amorphous InGaZnO4 generated with a cooling rate of 270 K/ps, Ga atom (neighbours O at 1.87, 1.88 and 1.91 Å; H at 1.52 Å; nearest metal Ga at 2.89 Å; 1.52 Å from the defect) at interstitial H (charge -1; as H on metal; nearest metals Ga at 1.5 Å, Zn at 2.5 Å, In at 2.6 Å, Zn at 2.9 Å and In at 3.3 Å)
functional: DFT (r2SCAN)
remark: such values missed their lab check; a learned potential made the glass; usually not the lowest form at this charge
⁷¹Ga C_Q: -35.7 MHz
asymmetry parameter of the nuclear quadrupole interaction: 0.54

methylated amorphous SiO2 (a model of SiOCH), with 2.8 Si-CH3 and 1.4 OH per nm², reaction C-H* + RuO4 → C-(RuO4·H)* at a full inhibitor layer of butyltrihydroxysilane (bound by Si(nBu)(OH)3 → SiC4H11O3* + H*; 2.8 per nm²), 1.45 nm² cell, gas at 10 Pa
functional: transition-state theory on rev-vdW-DF2//r2SCAN+rVV10
remark: not checked against measurements; an unconfirmed saddle; one patch of a glass that a learned potential made; the slab may have a lower form; with estimated vibrations
log10(r_net / s⁻¹) per site at 150 °C, competing reactions neglected: -12.4
log10(r_net / s⁻¹) per site at 250 °C, competing reactions neglected: -10.1
log10(r_net / s⁻¹) per site at 350 °C, competing reactions neglected: -8.9